Calculated properties

When the aqueous cleavage of the Si-Si bond of SiF2-Si on an edge of a ten-atom cage cut from silicon and capped with H, as on a (100) face (a cluster model of silicon) by acid hydrolysis with H3O⁺ (with 3 extra explicit water molecules and 1 M etchant, via an associative route) is calculated with PBE0-D3(BJ)/SMD//B3LYP-D4 (remark: this method missed its lab check; no saddle was found, so a constrained structure stands in for it; probably too high, as the hydronium must stay beside the bond), the Gibbs energy of activation Δ‡G for TS1 measured from the isolated reactants (formation of the Si-O bond, 25 °C) is 75.2 kJ/mol and the G(TS3) − G(separated reactants), Si–Si breaks, 25 °C is 136.7 kJ/mol.
When the aqueous cleavage of the Si-H bond of SiH(SiH3)F-H (a cluster model of silicon) by HF2⁻ (3 further explicit waters, etchant at 1 mol/L, associative path) is calculated with r2SCAN-D4/SMD//B3LYP-D4 (remark: this method missed its lab check; no saddle was found, so a constrained structure stands in for it), the Gibbs energy of activation Δ‡G for TS1 measured from the isolated reactants (formation of the Si-F bond, 25 °C) is 29.5 kJ/mol.
We ran PBE0-D3(BJ)/SMD//B3LYP-D4 on H2SO4-promoted Si–N hydrolysis of the silicon nitride model cluster Si(NHSiH3)2F-NHSiH3 in water (1 M pre-complexed etchant, +3 explicit H2O, associative route) (remark: this method missed its lab check; no saddle was found, so a constrained structure stands in for it) and found that its Gibbs energy of activation Δ‡G for TS1 measured from the isolated reactants (formation of the Si-O bond, 25 °C) is 30.6 kJ/mol.
When the aqueous-phase Si-H oxidation of SiF3-H by H2O2 with HCl (stepwise oxidation by 1 molar preassociated etchant with 3 added explicit waters) is calculated with r2SCAN-D4/SMD//B3LYP-D4 (remark: this method missed its lab check; in ωB97M-V/SMD it lies below a neighboring minimum, so is no barrier from that side), the ΔG_TS1 referenced to the separate reactants (Si–O bond making and H transfer, T = 25 °C) is 30.9 kJ/mol.
When the attack of HF2⁻ on SiF3-C(SiH3)3 (a cluster representing SiC or SiCO) with Si–C cleavage in water (with 3 extra explicit water molecules and 1 M etchant, via an associative route) is calculated with ωB97M-V/SMD//B3LYP-D4 (remark: this method missed its lab check; no saddle was found, so a constrained structure stands in for it), the Gibbs energy of activation Δ‡G for TS1 measured from the isolated reactants (formation of the Si-F bond, 25 °C) is 34.4 kJ/mol and the Gibbs energy of the third transition state relative to the separated reactants (Si-C breaks, 25 °C) is 77.8 kJ/mol.
We ran ωB97M-V/SMD//B3LYP-D4 on the aqueous cleavage of the Ge-Si bond of GeH2(SiH3)-SiH3 (a cluster model of SiGe) by water (6 further explicit waters, in pure water, direct path with no adduct) (remark: this method missed its lab check; no saddle was found, so a constrained structure stands in for it) and found that its Gibbs energy of the first transition state relative to the separated reactants (Ge-O forms, Ge-Si breaks and 2 H transfers, 25 °C) is 191.1 kJ/mol.
We ran LC-ωPBE-D3(BJ)/SMD//B3LYP-D4 on the aqueous cleavage of the Ge-Ge bond of GeH2(OH)-GeH3 (a cluster model of germanium) by NH2O⁻ (3 further explicit waters, etchant at 1 mol/L, associative path) (remark: this method missed its lab check; no saddle was found, so a constrained structure stands in for it) and found that its Gibbs energy of activation Δ‡G for TS1 measured from the isolated reactants (formation of the Ge-O bond, 25 °C) is 27.5 kJ/mol.
We ran PBE0-D3(BJ)/SMD//B3LYP-D4 on the aqueous cleavage of the Ti-N bond of Ti(OH)3-NHTi(OH)3 (a cluster model of the oxidised surface of a nitride of Ti) by NH2OH (by its O) (microsolvated by 3 extra waters, 1 mol/L etchant, metal binds the entering ligand first) (remark: this method missed its lab check; includes the metal's uptake of water; the metal may hold too few waters; forms with a further bridge, which can be much lower, were left out) and found that its ΔG_TS1 referenced to the separate reactants (Ti–O bond making and H transfer, T = 25 °C) is -10.9 kJ/mol, its G(intermediate) − G(separated reactants) at 25 °C (bond intact, new non-aqua ligand on the metal) is -25.7 kJ/mol and its relative free energy of the product complex (PC) at 25 °C, with the sum of the isolated reactants set to zero is -85.3 kJ/mol.
When Mo–O bond cleavage in MoO2(OH)-OMoO2OH (a cluster model of MoO3) by H3PO4 in aqueous solution (microsolvated by 3 extra waters, 1 mol/L etchant, metal binds the entering ligand first) is calculated with PBE0-D3(BJ)/SMD//B3LYP-D4 (remark: this method missed its lab check; includes the metal's uptake of water; the metal may hold too few waters; forms with a further bridge, which can be much lower, were left out), the ΔG_TS1 referenced to the separate reactants (Mo–O bond making and H transfer, T = 25 °C) is 18.4 kJ/mol, the G(intermediate) − G(separated reactants) at 25 °C (bond intact, new non-aqua ligand on the metal) is -16.3 kJ/mol, the free energy of the second transition state (Mo–O bond breaking) relative to the isolated reactants at 25 °C is 15.2 kJ/mol and the relative free energy of the product complex (PC) at 25 °C, with the sum of the isolated reactants set to zero is 1.2 kJ/mol.
We ran ωB97M-V/SMD//B3LYP-D4 on the oxidation of the Ge–Si bond in SiGe (modeled by the cluster GeH(SiH3)2-SiH3) by H2O2 combined with HF in aqueous solution (stepwise oxidation by 1 molar preassociated etchant with 3 added explicit waters) (remark: this method missed its lab check; no saddle was found, so a constrained structure stands in for it) and found that its ΔG_TS1 referenced to the separate reactants (Si–O bond making and H transfer, T = 25 °C) is 112.8 kJ/mol.
We ran r2SCAN-D4/SMD//B3LYP-D4 on the aqueous cleavage of the Si-O bond of Si(CH3)(OH)2-OSiH3 (a cluster model of a low-k organosilicate) by water (helped by acetic acid) (with 3 extra explicit water molecules and 1 M etchant, via an associative route) (remark: this method missed its lab check; in ωB97M-V/SMD it lies below a neighboring minimum, so is no barrier from that side) and found that its Gibbs energy of activation Δ‡G for TS1 measured from the isolated reactants (formation of the Si-O bond, 25 °C) is 67.4 kJ/mol.
We ran ωB97M-V/C-PCM//B3LYP-D4 on the aqueous cleavage of the Sn-O bond of Sn(CH3)(OH)2-OSn(OH)2CH3 (a cluster model of a tin-oxo resist) by acetic acid (microsolvated by 3 extra waters, 1 mol/L etchant, metal binds the entering ligand first) (remark: this method missed its lab check; the vibrations don't confirm a saddle; includes the metal's uptake of water; the metal may hold too few waters; forms with a further bridge, which can be much lower, were left out) and found that its ΔG_TS1 referenced to the separate reactants (Sn–O bond making and H transfer, T = 25 °C) is -18.0 kJ/mol.
We ran r2SCAN-D4/SMD//B3LYP-D4 on aqueous Sn-O scission with H2O2 as the etching species (no O-O cleavage, Sn(OH)3-OSn(OH)3 cluster for SnO2) (microsolvated by 3 extra waters, 1 mol/L etchant, metal binds the entering ligand first) (remark: this method missed its lab check; no saddle was found, so a constrained structure stands in for it; includes the metal's uptake of water; the metal may hold too few waters; forms with a further bridge, which can be much lower, were left out) and found that its Gibbs energy of activation Δ‡G for TS1 measured from the isolated reactants (formation of the Sn-O bond, 25 °C) is -68.5 kJ/mol.
When the attack of OH⁻, accompanied by N(CH3)4⁺, that cleaves the Ge–Si bond of Ge(SiH3)3-SiH3 (a molecular model of SiGe) in water (3 extra explicit H2O, [preassociated etchant] = 1 M, direct route, no adduct) is calculated with LC-ωPBE-D3(BJ)/SMD//B3LYP-D4 (remark: this method missed its lab check; in ωB97M-V/SMD it lies below a neighboring minimum, so is no barrier from that side), the ΔG(TS1) vs. separated reactants (Ge-O forms, Ge-Si breaks, 25 °C) is 123.7 kJ/mol.
When the wet chemical oxidation of the Si-Si bond of Si(SiH3)2F-SiH3 (Si cluster model) with aqueous H2SO5 (stepwise oxidation by 1 molar preassociated etchant with 3 added explicit waters) is calculated with LC-ωPBE-D3(BJ)/SMD//B3LYP-D4 (remark: this method missed its lab check; the vibrations don't confirm a saddle), the ΔG_TS1 referenced to the separate reactants (Si–O bond making and H transfer, T = 25 °C) is 88.9 kJ/mol.
We ran DLPNO-CCSD(T)/CBS//B3LYP-D4 plus ωB97M-V/SMD solvation on the aqueous cleavage of the Si-H bond of Si(SiH3)2F-H (a cluster model of silicon) by NH2O⁻ (3 further explicit waters, etchant at 1 mol/L, associative path) (remark: this method missed its lab check; no saddle was found, so a constrained structure stands in for it) and found that its ΔG_TS1 referenced to the separate reactants (Si–O bond making and H transfer, T = 25 °C) is 29.6 kJ/mol.